We ran RPBE//rev-vdW-DF2 on NH3* + I* → NH2* + HI* on W(110) (remark: not checked against measurements) and found that its surface reaction energy ΔE, each adsorbate in its own cell is 1.62 eV. We ran optB88-vdW//rev-vdW-DF2 on the reaction SiBr3* → SiBr2* + Br* on Mo/Si-terminated tetragonal MoSi2(110) (remark: not checked against measurements) and found that its surface reaction energy ΔE, each adsorbate in its own cell is -0.44 eV. When the reaction C (second layer) + Si (top layer) → C (top layer) + Si (second layer) (direct exchange between the top two layers; the two bonded atoms swap places directly, with no adatom or vacancy to help) on bare silicon (001) wafer surface, 2×1 reconstructed (2.36 nm² cell) is calculated with HSE06-D3(BJ)//r²SCAN+rVV10 (remark: not checked against measurements; a bare dimer is flat rather than buckled in some state; the reference surface relaxed to a lower form), the reaction energy is -0.45 eV and the reaction energy for forming the product at the most favorable site found is -0.59 eV. We ran rev-vdW-DF2//r²SCAN+rVV10 on the ligand transfer F* + AlCl(CH3)2 → CH3* + AlFCl(CH3), which hands CH3 to a top In atom (originally bonded to 6 F; already with 1 CH3 in place of as many F) on InF3(01-12) surface (1.17 nm² cell) (remark: not checked against measurements; other bonds change too) and found that its ΔE (separated reactants → separated products) is -0.26 eV, its reaction energy from the separated reactants to the adsorbed products, before desorption is -1.80 eV and its energy change on desorption of the gaseous product is 1.54 eV. We ran rev-vdW-DF2 on the reaction Rh(CH2CHCH)* → Rh* + CH2CHCH* on Rh(100) (remark: this method puts whole depositions too far uphill) and found that its surface reaction energy ΔE, each adsorbate in its own cell is -0.10 eV. We ran rev-vdW-DF2 on the reaction Si2H6* → 2 SiH3* on Si-terminated IrSi(011) (axes b < a < c) precovered with 4.4 PF3 per nm² (1.57 nm² cell) (remark: not checked against measurements; an adsorbed state may be short-lived) and found that its surface reaction energy ΔE, each adsorbate in its own cell is -0.85 eV. We ran rev-vdW-DF2 on the reaction BHN(C(CH3)(NCH3))(CH3)* → Me-amd* + BH* on Co(0001) (Me-amd: N,N'-dimethylacetamidinate) (remark: not checked against measurements) and found that its surface reaction energy ΔE, each adsorbate in its own cell is 0.62 eV. When the reaction O-Mg(C5H5)* + O3 → O-Mg(C5H5O3)* (oxidant's insertion; following O-H* + MgCp2 → O-Mg(C5H5)* + CpH; the grafted Mg is bonded to one O and two OH of the surface) on hydroxylated MgO(111) with 13.1 μ-OH per nm² (0.91 nm² cell) is calculated with r²SCAN+rVV10 (remark: not checked against measurements), the E(product) − E(separated reactants) is -1.23 eV. When SiF3CH3(a) → SiF2CH3(a) + F(a) on Ti5Si3(0001)-Si/Ti is calculated with rev-vdW-DF2 (remark: not checked against measurements; the program warned about an electronic state), the surface reaction energy ΔE, each adsorbate in its own cell is -1.51 eV. We ran optB88-vdW//rev-vdW-DF2 on the reaction Si2H6* → 2 SiH3* on Ni/Si-terminated NiSi(010) (axes b < a < c) (remark: not checked against measurements; an adsorbate has partly split; a pose with a barely broken bond is lower) and found that its surface reaction energy ΔE, each adsorbate in its own cell is -0.35 eV. When scission of surface-bound Hf(NH2)F3 into surface-bound HfF3 and NH2 on the Hf/N termination of HfN(100) is calculated with rev-vdW-DF2 (remark: this method puts whole depositions too far uphill), the surface reaction energy ΔE, each adsorbate in its own cell is 0.93 eV. When the reaction Al(hfac)Cl* → AlCl* + hfac* on Al/Cu-terminated η2-CuAl(001) (axes b < c < a) (hfac: hexafluoroacetylacetonate) is calculated with RPBE//rev-vdW-DF2 (remark: this method puts whole depositions too far uphill), the surface reaction energy ΔE, each adsorbate in its own cell is 0.90 eV. When the reaction Mo((CH3)3CN)2(N(CH3)2)2(NH3)* → Mo((CH3)3CN)2(N(CH3)2)2(NH2)* + H* on Mo/N-terminated β-Mo2N(001) is calculated with RPBE//rev-vdW-DF2 (remark: this method puts whole depositions too far uphill; the program warned about an electronic state), the surface reaction energy ΔE, each adsorbate in its own cell is -0.19 eV. We ran r²SCAN+rVV10 on the reaction Ga(CH3)2* + H* → GaCH3* + CH4(g) (elimination from an adsorbed fragment; the group's CH3 leaves with the other site's H) at two bonded surface atoms (Ge-Ga(CH3)2 and Ge-H) on otherwise H-terminated Ge(110) (1.36 nm² cell) (remark: not checked against measurements) and found that its energy change of reaction, final state = separated products is 0.62 eV, its reaction energy ΔE before by-product desorption, products adsorbed is 0.47 eV and its ΔE_des of the gaseous product is 0.15 eV. When the etch step (*O)2SiF2 + HF(g) + NH3(g) → (*O)SiF3 + *OH + NH3(g) (HF breaking the Si-O back bond, with NH3 as the proton's relay; once the site has reacted with 1 HF) on (10-10) α-quartz SiO2 bearing 7.6 vicinal OH groups per nm² (1.31 nm² cell) is calculated with r²SCAN+rVV10 (remark: not checked against measurements), the ΔE_rxn with reactants and products at infinite separation is -0.17 eV, the E(separated products) − E(separated reactants) at the best site found is -0.63 eV and the reaction energy from separated reactants to adsorbed products is -0.84 eV. We ran RPBE//rev-vdW-DF2 on the reaction Ti(N(CH3)2)3(Cp)* → Ti(CH3NCH2)(N(CH3)2)2(Cp)* + H* on Si/Ti-terminated C54-TiSi2(131) (axes a < b < c) (remark: this method puts whole depositions too far uphill; an adsorbate's ring lies on the surface, and has nearly left its metal; a bond is so stretched that an adsorbate may be little more than its pieces) and found that its surface reaction energy ΔE, each adsorbate in its own cell is 0.14 eV. When the reaction CH2CHNCH2* → CH2CHNCH* + H* on Al-terminated NiAl(100) is calculated with r²SCAN+rVV10//rev-vdW-DF2 (remark: not checked against measurements), the surface reaction energy ΔE, each adsorbate in its own cell is 0.39 eV. When the reaction AlH2(iPr-amd)* → AlH(iPr-amd)* + H* on Al/Cu-terminated θ-CuAl2(101) (iPr-amd: N,N'-diisopropylacetamidinate) is calculated with rev-vdW-DF2 (remark: this method puts whole depositions too far uphill), the surface reaction energy ΔE, each adsorbate in its own cell is -0.33 eV. When the reaction Si-N + CH3OH → Si-OCH3 + H-N of one molecule with one Si-N bond in Si2N2O (amorphous) (lowest found in a search over such bonds) is calculated with rev-vdW-DF2 on r²SCAN+rVV10 geometries (remark: the same calculation in r2SCAN+rVV10 missed its lab check on reaction energies; a learned potential made the glass; the attacked bond doesn't fully break), the ΔEr with respect to the isolated gas molecule and the empty glass host (exothermic if < 0) is -0.60 eV. We ran optB88-vdW//rev-vdW-DF2 on the reaction Ru(dmpd)2* + O* → Ru(dmpd)* + CH3C(CH2)CHC(CH3)CH2O* on Ru(10-11) (dmpd: 2,4-dimethylpentadienyl) (remark: this method puts whole depositions too far uphill) and found that its surface reaction energy ΔE, each adsorbate in its own cell is -2.50 eV. When the etch step *PH2 + *PH → *P + PH3(g) (PH3 forming from PH2 and a neighbouring PH; once the site has reacted with 3 HF) on GaP(110) (clean surface) (1.25 nm² cell) is calculated with rev-vdW-DF2//r²SCAN+rVV10 (remark: not checked against measurements; the initial surface may have a lower form; the product's form varies between like surfaces), the reaction energy E_rxn with the separated products as the final state is 1.64 eV and the reaction energy with the products still on the surface, before desorption is 0.41 eV. When the etch step PF3(g) → F (on 1 Ni) + PF2 (on 1 O), which forms POF2, where the POF2 is held as an anion (PF3 breaking its P-F bond) on unpassivated NiO(100) surface (1.38 nm² cell) is calculated with RPBE//r²SCAN+rVV10 (remark: not checked against measurements; no Hubbard U), the energy of the product relative to the separated reactants is 0.76 eV. We ran optB88-vdW//rev-vdW-DF2 on the SiH3SiH2SiH2–H bond-breaking step Si3H8* → SiH3SiH2SiH2* + H* on Ni-terminated δ-Ni2Si(100) (b < a < c) with 13.4 Si nm⁻² preadsorbed (1.05 nm² cell) (remark: not checked against measurements; the surface itself rearranges) and found that its surface reaction energy ΔE, each adsorbate in its own cell is -1.22 eV. We ran r²SCAN+rVV10 on the reaction Nb-O + NH3 → Nb-NH2 + H-O of one molecule with one Nb-O bond in Nb2O5 (amorphous) (at one 1.86 Å bond picked for a low product, with the attacked Nb bonded to 5 O, and the leaving O to 2 Nb at an angle of 110° to the bond) (remark: this method missed its lab check on reaction energies; a learned potential made the glass; other bonds change too; the search is unsure in glasses with a metal; the attacked bond doesn't fully break; counted from a lower form of the glass) and found that its ΔEr with respect to the isolated gas molecule and the empty glass host (exothermic if < 0) is -1.06 eV. When the reaction Ti(NH3)Cp2* → Ti(NH2)Cp2* + H* on N/Ti-terminated TiN(100) is calculated with r²SCAN+rVV10//rev-vdW-DF2 (remark: this method puts whole depositions too far uphill), the surface reaction energy ΔE, each adsorbate in its own cell is -0.91 eV. We ran optB88-vdW//rev-vdW-DF2 on AlH(CH3)Cl(a) → Al(CH3)Cl(a) + H(a) on RuAl(110)-Al/Ru (remark: this method puts whole depositions too far uphill) and found that its surface reaction energy ΔE, each adsorbate in its own cell is 0.05 eV. When the reaction Zn-O + HF → Zn-F + H-O of one molecule with one Zn-O bond in Zn2SiO4 (amorphous) (at one 1.95 Å bond picked as typical, with the attacked Zn bonded to 4 O, and the leaving O to 1 Si and 2 Zn at angles of 109° and 135° to the bond) is calculated with rev-vdW-DF2 on r²SCAN+rVV10 geometries (remark: the same calculation in r2SCAN+rVV10 missed its lab check on reaction energies; a learned potential made the glass; other bonds change too; the search is unsure in glasses with a metal; the attacked bond doesn't fully break), the ΔEr with respect to the isolated gas molecule and the empty glass host (exothermic if < 0) is 0.55 eV. We ran optB88-vdW//rev-vdW-DF2 on C2H2* + O* → CHC* + OH* on Ir(100) (remark: not checked against measurements) and found that its surface reaction energy ΔE, each adsorbate in its own cell is 0.23 eV. We ran HSE06-D3(BJ)//r²SCAN+rVV10 on the ligand transfer Cl* + Sn(acac)2 → acac* + SnCl(acac), which hands acac to a top Ni atom (originally bonded to 5 Cl) on NiCl2(10-14) (1.44 nm² cell) (remark: not checked against measurements) and found that its ΔE (separated reactants → separated products) is -0.29 eV. When the reaction MoOCl4 → MoOCl3* + Cl* (dissociative adsorption) on bare Pt(111) (1.07 nm² cell) is calculated with r²SCAN+rVV10 (remark: not checked against measurements; its electronic state is in doubt; the path was followed in a higher electronic state), the E(product) − E(separated reactants) is -2.96 eV. We ran r²SCAN+rVV10 on the reaction Si-H + HCl → Si-Cl + H2 of one molecule with one Si-H bond in non-crystalline SiCN hydrogenated to 21 at.% H (cell formula Si46N32C26H28) (at one 1.5 Å bond picked as typical, with the attacked Si bonded to H at 1.50, C at 1.82, C at 1.84 and C at 1.88 Å, and the leaving H to 1 Si) (remark: this method missed its lab check on reaction energies; the glass is a bond-switching model; this glass's gap and easiest reactions may be those of defects) and found that its ΔEr (free gas + empty glass → reacted glass + free gaseous byproduct, < 0 if favorable) is -0.73 eV. We ran r²SCAN+rVV10//rev-vdW-DF2 on the elementary step SiH3Cl* → SiH2Cl* + H* on CoSi(100) (Co/Si termination, Cl precoverage 8.5 nm⁻²) (1.17 nm² cell) (remark: not checked against measurements; the surface itself rearranges; an adsorbed state may be short-lived; the layer rearranges into a higher form than its reference, and a lower one may exist; the slab's lower magnetic state isn't used) and found that its surface reaction energy ΔE, each adsorbate in its own cell is 0.17 eV.